Computed values

- Zn₂SnO₄ (P₄₁₂₂) doped with Ti on 3.12% of the Zn sites (7.7×10²⁰ cm⁻³), charge-neutral periodic doping, site bonded to 6 oxygen atoms, cell fixed to the undoped r2SCAN lattice, no spin-orbit interaction: LAK on r²SCAN geometries (remark: not checked against measurements) mean energy of the second-lowest majority-spin Ti d level in the conduction band (above the valence band edge) 4.05 eV, bottom of the second-lowest majority-spin Ti d level in the conduction band (above the valence band edge) 3.86 eV, top of the second-lowest majority-spin Ti d level in the conduction band (above the valence band edge) 4.14 eV, filling of the second-lowest majority-spin Ti d level in the conduction band 0.0 %, share on Ti of the second-lowest majority-spin Ti d level in the conduction band 78 %